Simulation summary

crystal; space group; system; functional; remark; result; lab value
diamond-cubic C; -; Geᵢ diffusion, charge state 0, unpaired electrons: 2; HSE06; "If the spin changes on the way, to 0 unpaired electrons, the barrier in r2SCAN could be as low as 7.22 eV, or lower if opposite spins part; If the spin changes on the way, to 0 unpaired electrons, the barrier in HSE06 could be as low as 7.20 eV, or lower if opposite spins part"; migration barrier (in all three dimensions) 7.90 eV; -
bixbyite In₂O₃; -; Auᵢ diffusion, charge state +3; RPA+ on r2SCAN's orbitals; this method missed its lab check; migration barrier (in all three dimensions) 1.53 eV; -
CdTe; -; Pdᵢ diffusion, charge state 0; RPA+ on HSE06's orbitals; this method missed its lab check; migration barrier (in all three dimensions) 0.35 eV; -
3C-SiC; -; diffusion of the B_Si-V_Si complex, charge state 0, unpaired electrons: 1; RPA+ on HSE06's orbitals; "The program warned of lost_moment; this method missed its lab check"; migration barrier (in all three dimensions) 7.70 eV; -
monoclinic HfO₂; -; Liᵢ diffusion, charge state +1; RPA+ on r2SCAN's orbitals; this method missed its lab check; migration barrier (within the (1 0 0) plane) 1.29 eV; -
rutile GeO₂; -; Pᵢ diffusion, charge state +3; RPA+ on r2SCAN's orbitals; this method missed its lab check; migration barrier (in all three dimensions) 3.06 eV; -
β-Si₃N₄; P6₃/m, hexagonal; Oᵢ diffusion, charge state -2; HSE06; -; migration barrier (along [0 0 1]) 0.57 eV; -
Cu; Fm-3m; Ni migration by the vacancy mechanism, fcc, on Cu's site, paired with a vacancy of Cu; r2SCAN; -; "migration barrier (in all three dimensions) 1.14 eV; top of the highest hop in which the guest moves 1.14 eV; activation energy of diffusion 2.31 eV; vacancy formation energy 1.18 eV; solute-vacancy binding energy (positive if they attract) 0.01 eV"; Cu (Fm-3m): activation energy of diffusion 2.333 eV (for Ni)